Calculated properties

With r²SCAN shifted to the HSE06 gap+SOC, we obtain for PbCa2Rb3F9 in P-3m1, no. 164 a long-wavelength limit of the optical refractive index n_∞ of 1.51, an ε_inf of 2.29, a refractive index at 589 nm of 1.53, a zero-frequency electronic birefringence Δn(0) of 0.001, a birefringence Δn at 589 nm of 0.000 and a V-number of 49. With r²SCAN+rVV10, we obtain for ScCeRb2S4 in P2/m, no. 10 a formation energy from the elements of -2.0 eV/atom. With r²SCAN, we obtain for Co3V4Nb2N3 in C2/c, no. 15 a N 2p orbital occupancy per atom of 4.1 and a centre of gravity of the occupied N 2p states with respect to the Fermi energy of -6.25 eV. With r²SCAN, we obtain for Y4GeSeS2 in P2/m a stiffness coefficient c11 of 152 GPa, a stiffness coefficient c12 of 43.0 GPa, a stiffness coefficient c13 of 56.0 GPa, a stiffness coefficient c22 of 153 GPa, a stiffness coefficient c23 of 57.4 GPa and a stiffness coefficient c33 of 134 GPa. Calculations on CoY4Se3 in P2/c, no. 13 with r²SCAN yield a V_zz at the Co nucleus of -0.53 ×10²¹ V/m², an asymmetry parameter η of the Co EFG tensor of 0.89, an unsigned quadrupole coupling constant (QCC) of Co of 5.39 MHz and a highest-frequency Co NQR line of 1.06 MHz. With r²SCAN+rVV10, we obtain for InBi3S6 in R3m, no. 160 a minimum In–S interatomic distance of 2.56 Å and a minimum Bi–S interatomic distance of 2.71 Å. Calculations on RbNiBr3 in P63/mmc with r²SCAN+U+rVV10 yield an in-plane electron effective mass m*_ab of 4.5 m_0 and an electron effective mass along the c axis of 21 m_0. Calculations on InNb2Ta3 in C2/m, no. 12 with r²SCAN yield an atomic volume of 19 Å³/atom. With r²SCAN, we obtain for V8Ta3Hf in P3m1, no. 156 a 450 nm reflectance of 63 %, a 550 nm reflectance of 63 %, a 633 nm reflectance of 62 % and a 650 nm reflectance of 62 %. Calculations on Ag8SeF6 in R-3, no. 148 with r²SCAN yield a V_zz at the Se nucleus of 12.3 ×10²¹ V/m², an asymmetry parameter η of the Se EFG tensor of 0.00, a V_zz at the F nucleus of 5.39 ×10²¹ V/m² and an asymmetry parameter η of the F EFG tensor of 0.44. With r²SCAN+rVV10, we obtain for InSb3S6 in Cmc2_1, no. 36 a hole effective mass along a of 2.2 m_0, a hole eff. mass (c direction) of 4.1 m_0 and an effective hole mass parallel to b of 4.7 m_0. With r²SCAN+U shifted to the HSE06 gap, we obtain for FeSb4O12 in P1 a n(589 nm) at 32° from c of 2.15, an index of refraction along b at a wavelength of 589 nm of 2.25 and a refractive index at 589 nm in a direction 32° from the a axis of 2.37. With r²SCAN, we obtain for HfTi4Ni in P4/mmm an interband ε_2 at 3 eV of 15 and an interband ε_2 at 5 eV of 8.4. Calculations on TiMoP3O12 in R3c, no. 161 with r²SCAN+U yield an atomic volume of 14 Å³/atom. Calculations on EuCdPb in P63mc with r²SCAN (remark: metallic, and in good metals electrons carry most of the heat) yield a Pugh ratio (K/G) of 1.49, a longitudinal sound velocity v_L of 2.95 km/s, a transverse acoustic velocity of 1.76 km/s, an average sound velocity of 1.95 km/s, a θ_D of 188 K and a minimum lattice contribution to the thermal conductivity of 0.38 W/mK. With r²SCAN, we obtain for Sn4IrLa2 in Amm2, no. 38 a La 5d contribution to N(E_F) in states per eV per La atom of 0.54, a La 4f contribution to N(E_F) in states per eV per La atom of 0.10, an Ir 5d contribution to N(E_F) in states per eV per Ir atom of 0.58, a Sn 5s contribution to N(E_F) in states per eV per Sn atom of 0.047 and a Sn 5p contribution to N(E_F) in states per eV per Sn atom of 0.34.